Calculated properties

Nb6NiCu (I4/mmm) by DFT (r2SCAN) → unit cell dimension a 4.665 angstrom, lattice constant c 12.00 angstrom, density 8.646 g/cc, average distance from each atom to its closest neighbor 2.758 angstrom, smallest interatomic separation 2.745 angstrom